Simulation summary

PBE+D3 predicts that the (111) surface of Ag (Fm-3m) (11.7 Å film) has a density of states within about 0.2 eV of the Fermi level of 0.273 states/eV per atom.